{"compound": "AuAg", "space_group": "P-6m2", "method": "DFT (PBE)", "bulk modulus [GPa]": 112}
{"compound": "purple gold (AuAl2)", "system": "on the lattice of AuGa2", "method": "DFT (PBE)", "bulk modulus [GPa]": 72}